Calculated properties

Task: estimate the PBEsol+DMFT result for Pd3Ti3Ge2Si in P-62m.
Answer: maximum long-time d-shell magnetic moment in the paramagnetic phase 0.137 Bohr magnetons, maximum equal-time d-shell moment 1.643 Bohr magnetons and effective mass enhancement 1.178

Task: estimate the PBEsol+DMFT result for GaMn3Hf2 in P63/mmc.
Answer: maximum long-time d-shell magnetic moment in the paramagnetic phase 0.630 Bohr magnetons, maximum equal-time d-shell moment 2.120 Bohr magnetons and effective mass enhancement 1.645

Q: What does PBEsol+DMFT give for TiYMg6 in P4/mmm?
A: The maximum long-time d-shell magnetic moment in the paramagnetic phase is 2.143 Bohr magnetons and the maximum equal-time d-shell moment is 2.584 Bohr magnetons.

Q: What does PBEsol+DMFT give for a 2D slab of Sn2VTi2S10 in C2/m (2L)?
A: The maximum long-time d-shell magnetic moment in the paramagnetic phase is 1.056 Bohr magnetons, the maximum equal-time d-shell moment is 1.895 Bohr magnetons and the effective mass enhancement is 2.496.

Task: estimate the PBEsol+DMFT result for Ni substituting for Ir in Ti6IrBi in Pm-3 (1 in 4).
Answer: maximum long-time d-shell magnetic moment in the paramagnetic phase 0.187 Bohr magnetons and maximum equal-time d-shell moment 1.670 Bohr magnetons

Q: What does PBEsol+DMFT give for a Mn substitutional on Cu in θ-CuAl2 in I4/mcm (doped with 12.5% manganese)?
A: The maximum long-time d-shell magnetic moment in the paramagnetic phase is 1.686 Bohr magnetons and the maximum equal-time d-shell moment is 2.447 Bohr magnetons.

Task: estimate the PBEsol+DMFT result for a 2D slab of TiTe2 in P63mc (number of layers: 1).
Answer: maximum long-time d-shell magnetic moment in the paramagnetic phase 0.123 Bohr magnetons, maximum equal-time d-shell moment 1.531 Bohr magnetons and effective mass enhancement 1.161

Task: estimate the PBEsol+DMFT result for the (110) facet of Co7Rh3 in Amm2 (3.9-Å-thick slab).
Answer: maximum long-time d-shell magnetic moment in the paramagnetic phase 1.531 Bohr magnetons, maximum equal-time d-shell moment 1.871 Bohr magnetons and effective mass enhancement 3.089

Task: estimate the PBEsol+DMFT result for the (110) surface of TaRh2Ga in P4/mmm (4.1 Å film).
Answer: maximum long-time d-shell magnetic moment in the paramagnetic phase 0.017 Bohr magnetons, maximum equal-time d-shell moment 1.224 Bohr magnetons and effective mass enhancement 1.046

Task: estimate the PBEsol+DMFT result for CuCo5Ti2 in I4/mmm.
Answer: maximum long-time d-shell magnetic moment in the paramagnetic phase 0.534 Bohr magnetons, maximum equal-time d-shell moment 1.617 Bohr magnetons and effective mass enhancement 1.686

Q: What does PBEsol+DMFT give for the (10-10) surface of V4Au2CN in P-3m1 (5.0 Å film)?
A: The maximum long-time d-shell magnetic moment in the paramagnetic phase is 1.585 Bohr magnetons, the maximum equal-time d-shell moment is 2.372 Bohr magnetons and the effective mass enhancement is 2.003.

Q: What does PBEsol+DMFT give for TiTa5C5Si in Cm?
A: The maximum long-time d-shell magnetic moment in the paramagnetic phase is 0.000 Bohr magnetons and the maximum equal-time d-shell moment is 1.517 Bohr magnetons.

Task: estimate the PBEsol+DMFT result for CuNiSr2Sb2 in P-6m2.
Answer: maximum long-time d-shell magnetic moment in the paramagnetic phase 0.198 Bohr magnetons and maximum equal-time d-shell moment 0.917 Bohr magnetons

Q: What does PBEsol+DMFT give for NbScSi in P4/nmm?
A: The maximum long-time d-shell magnetic moment in the paramagnetic phase is 0.108 Bohr magnetons, the maximum equal-time d-shell moment is 1.722 Bohr magnetons and the effective mass enhancement is 1.036.

Task: estimate the PBEsol+DMFT result for a Sb substitutional on Pd in delafossite CoPdO2 (1 out of 7).
Answer: maximum long-time d-shell magnetic moment in the paramagnetic phase 0.157 Bohr magnetons and maximum equal-time d-shell moment 1.029 Bohr magnetons

Q: What does PBEsol+DMFT give for a neutral Zn-on-Mg antisite in Mg2CoZn3 in R-3m (24-atom cell)?
A: The maximum long-time d-shell magnetic moment in the paramagnetic phase is 0.253 Bohr magnetons and the maximum equal-time d-shell moment is 1.332 Bohr magnetons.

Task: estimate the PBEsol+DMFT result for Mo substituting for Sb in Y6Sb2As3Te in P-1 (1 in 6).
Answer: maximum long-time d-shell magnetic moment in the paramagnetic phase 1.070 Bohr magnetons and maximum equal-time d-shell moment 2.071 Bohr magnetons

Q: What does PBEsol+DMFT give for the (100) facet of B19 AuTi (4.6-Å-thick slab)?
A: The maximum long-time d-shell magnetic moment in the paramagnetic phase is 0.798 Bohr magnetons, the maximum equal-time d-shell moment is 1.821 Bohr magnetons and the effective mass enhancement is 1.687.

Q: What does PBEsol+DMFT give for a Cl substitutional on Br (5-fold site) in FeNa2Br4 in Cmmm (doped with 12.5% chlorine)?
A: The maximum long-time d-shell magnetic moment in the paramagnetic phase is 3.893 Bohr magnetons and the maximum equal-time d-shell moment is 3.907 Bohr magnetons.

Q: What does PBEsol+DMFT give for Ni3PtCoFeV2 in Imm2?
A: The maximum long-time d-shell magnetic moment in the paramagnetic phase is 2.368 Bohr magnetons and the maximum equal-time d-shell moment is 2.651 Bohr magnetons.

Task: estimate the PBEsol+DMFT result for a vanadium substitutional on Pt in 1T-PtS2 in P-3m1 (doped with 11.1% vanadium).
Answer: maximum long-time d-shell magnetic moment in the paramagnetic phase 2.697 Bohr magnetons and maximum equal-time d-shell moment 3.001 Bohr magnetons

Q: What does PBEsol+DMFT give for YNbAsO in P4/nmm?
A: The maximum long-time d-shell magnetic moment in the paramagnetic phase is 0.157 Bohr magnetons, the maximum equal-time d-shell moment is 1.728 Bohr magnetons and the effective mass enhancement is 1.127.

Q: What does PBEsol+DMFT give for PtFe3 in Pm-3n?
A: The maximum long-time d-shell magnetic moment in the paramagnetic phase is 2.419 Bohr magnetons and the maximum equal-time d-shell moment is 2.705 Bohr magnetons.

Q: What does PBEsol+DMFT give for the (100) facet of PdMnYSi2 in I-4m2 (4.0-Å-thick slab)?
A: The maximum long-time d-shell magnetic moment in the paramagnetic phase is 3.531 Bohr magnetons and the maximum equal-time d-shell moment is 3.669 Bohr magnetons.

Q: What does PBEsol+DMFT give for Co2Ni in I4/mmm?
A: The maximum long-time d-shell magnetic moment in the paramagnetic phase is 0.927 Bohr magnetons, the maximum equal-time d-shell moment is 1.657 Bohr magnetons and the effective mass enhancement is 2.435.

Q: What does PBEsol+DMFT give for a Cl substitutional on O (site 3 of 4) in Mo3Gd2O12 in P-421m (1 out of 24)?
A: The maximum long-time d-shell magnetic moment in the paramagnetic phase is 0.842 Bohr magnetons and the maximum equal-time d-shell moment is 1.665 Bohr magnetons.

Task: estimate the PBEsol+DMFT result for Ni4Pt5 in I4/mmm.
Answer: maximum long-time d-shell magnetic moment in the paramagnetic phase 0.357 Bohr magnetons, maximum equal-time d-shell moment 1.067 Bohr magnetons and effective mass enhancement 1.652

Q: What does PBEsol+DMFT give for a P substitutional on O (next to 1 V) in α-VSr2O4 in I4/mmm (1 out of 20)?
A: The maximum long-time d-shell magnetic moment in the paramagnetic phase is 0.669 Bohr magnetons and the maximum equal-time d-shell moment is 1.575 Bohr magnetons.

Q: What does PBEsol+DMFT give for the (10-10) facet of GaCo3Mg2 in P63/mmc (4.2-Å-thick slab)?
A: The maximum long-time d-shell magnetic moment in the paramagnetic phase is 1.249 Bohr magnetons, the maximum equal-time d-shell moment is 1.659 Bohr magnetons and the effective mass enhancement is 3.056.

Task: estimate the PBEsol+DMFT result for CoIr7 in Fm-3m.
Answer: maximum long-time d-shell magnetic moment in the paramagnetic phase 0.719 Bohr magnetons and maximum equal-time d-shell moment 1.570 Bohr magnetons

Q: What does PBEsol+DMFT give for RuAsSe in P21/c?
A: The maximum long-time d-shell magnetic moment in the paramagnetic phase is 0.043 Bohr magnetons and the maximum equal-time d-shell moment is 1.416 Bohr magnetons.

Q: What does PBEsol+DMFT give for CuAg2Co5 in P3m1?
A: The maximum long-time d-shell magnetic moment in the paramagnetic phase is 1.361 Bohr magnetons and the maximum equal-time d-shell moment is 1.780 Bohr magnetons.